formula; space group; case; theory; remark; result
sinoite (disilicon dinitride oxide); -; Mn on the Si site (MnSi), charge 0, spin 3/2, about C1 symmetry, nucleus: Si with 1 O at 1.62 Å and 3 N at 1.70 to 1.73 Å, 3.02 Å from the atom with the most spin; r2SCAN on HSE06 geometries; -; net spin on the atom (in its Voronoi cell) 0.014 electrons
rutile tin dioxide; -; Ta on the Sn site adjacent to Ga on the Sn site (TaSn–GaSn), charge +1, spin 1/2, about Cs symmetry, nucleus: Sn with 6 O at 2.05 to 2.09 Å, 4.73 Å from the atom with the most spin, mean of 2 alike; hybrid DFT (HSE06); -; "net spin on the atom (in its Voronoi cell) 0.000 electrons; net d spin on the atom (in its PAW sphere) 0.001 electrons"
diamond cubic silicon; Fd3̄m; Co in an interstitial position adjacent to Ga on a lattice site (Coᵢ–Ga_{Si}), charge 0, spin 1, about C3v symmetry, nucleus: Si with 4 Si at 2.34 to 2.39 Å and 1 Co at 2.45 Å, 2.45 Å from the atom with the most spin, mean of 3 alike; r2SCAN on HSE06 geometries; -; net spin on the atom (in its Voronoi cell) 0.030 electrons
HfO2; Pca21; In on Hf's site, charge 0, spin 1/2, about C1 symmetry, nucleus: Hf with 7 O at 2.04 to 2.22 Å, 2.04 Å from the atom with the most spin; r2SCAN on HSE06 geometries; "a lower, rearranged state exists; the electron may be partly the host's own"; net spin on the atom (in its Voronoi cell) -0.016 electrons